First-principles data

r²SCAN+rVV10 run on C20H38N2O8 (P-1) finished: minimum C–H interatomic distance = 1.09 Å, minimum C–O interatomic distance = 1.24 Å, minimum C–N interatomic distance = 1.35 Å
r²SCAN run on CrLi4O12Te2V (P1) finished: V quadrupolar coupling constant CQ (absolute value) = 3.54 MHz, highest pure quadrupole resonance frequency of vanadium = 0.754 MHz
r²SCAN run on GeO7Y3 (C2221) finished: me* = 5.30 mₑ
r²SCAN run on Ti3AuAl2 intermetallic (Cmmm) finished: plasma frequency = 3.32 eV, Fermi velocity vF (rms) = 3.53 ×10⁵ m/s, ρ·λ = 17.9 ×10⁻¹⁶ Ω m², min. plasma freq. = 1.87 eV, maximum Drude plasma frequency = 4.18 eV, best-axis ρλ = 11.2 ×10⁻¹⁶ Ω m²
r²SCAN run on Sr2CuAg intermetallic (Amm2) finished: reflectance at a wavelength of 450 nm = 54 %, reflectance at a wavelength of 550 nm = 62 %, reflectance at a wavelength of 633 nm = 66 %, reflectance at a wavelength of 650 nm = 65 %
r²SCAN+rVV10 run on C19H13NO (P-1) finished: C 2p PDOS per atom integrated over occupied states = 2.8, occupied C 2p band center relative to the valence band maximum = -5.16 eV, H 1s PDOS per atom integrated over occupied states = 0.7, occupied H 1s band center relative to the valence band maximum = -6.15 eV, O 2p PDOS per atom integrated over occupied states = 4.7, occupied O 2p band center relative to the valence band maximum = -3.11 eV
r²SCAN run on Sc2ZrAgO (P4/mmm) finished: ρλ product along the least favorable axis = 29.2 ×10⁻¹⁶ Ω m²
r²SCAN run on BaCa2Pt7B2 (R-3m) finished: ΔHf = -0.81 eV per atom